[TASK] an O vacancy with added 2 H near the interface of amorphous SiO2 on amorphous InGaZnO4 (model 2), 1.7 Å into the amorphous SiO2 from interface 1 (remark: one site in one model; one charge is only metastable; the passivant doesn't stay bonded at the defect; includes a wider rearrangement of the stack; an unsure charge correction; its depth differs with its charge; the same calculation in HSE06 missed its lab check): E_t − E_v (+4/+3), a-InGaZnO4 = 4.25 eV
[HISS] Mg on Ga's site near the interface of amorphous Al2O3 on amorphous InGaZnO4, 2.3 Å into the amorphous InGaZnO4 from interface 1 (remark: one site in one model; a metastable level in HSE06; the same calculation in HSE06 missed its lab check): E_t − E_v (0/-1), a-InGaZnO4 = 1.62 eV